Computed values

Q: What does HSE06@PBE give for α-quartz GeO2 (0001) (5.8 Å film)?
A: The electron affinity is 5.83 eV.

Q: What does r2SCAN+D3(BJ) give for wurtzite GaP (10-10) (P6_3mc) (13.3 Å film)?
A: The electron affinity is 3.85 eV.
In the lab, GaP (cubic, F-43m) shows an electron affinity of 4 eV.

Task: estimate the PBE+D3(BJ) result for a sheet of MoSSe (P-3m1) (4 layers).
Answer: electron affinity 4.63 eV

Task: estimate the RPBE+D3 result for Na3AlGeSe (010) (Ima2) (6.9 Å film).
Answer: electron affinity 1.98 eV

Task: estimate the HSE06@PBE result for ordered Ba0.5Sr0.5O (110) (P4/mmm) (10.9 Å film).
Answer: electron affinity 1.00 eV

Q: What does DFT (PBEsol) give for CuTaS3 (001) (Pnma) (17.5 Å film)?
A: The electron affinity is 5.22 eV.

Q: What does r2SCAN meta-GGA give for ordered Sn0.5Ge0.25Si0.25 (11-20) (R3m) (4.3 Å film, hydrogen-capped)?
A: The electron affinity is 3.05 eV.

Q: What does optB88-vdW give for the (110) surface of SiO2 (I-4) (6.3 Å film)?
A: The electron affinity is 4.83 eV.
When SiO2 (amorphous) is measured, the electron affinity is 0.9 eV (300 K, approximate).

Q: What does DFT-LDA give for a sheet of molysite (FeCl3) (1 layer) (remark: not the ground state)?
A: The electron affinity is 6.89 eV.

Q: What does DFT (PBEsol) give for the (010) surface of In4AlGaAs6 (Cm) (6.3 Å film)?
A: The electron affinity is 4.51 eV.

Q: What does rev-vdW-DF2 give for the (11-20) surface of NaYF4 (R-3m) (7.9 Å film)?
A: The electron affinity is 1.92 eV.

Task: estimate the DFT (PBEsol) result for a sheet of Sn2ScBiSb2Te8 (remark: doubtful).
Answer: electron affinity 4.49 eV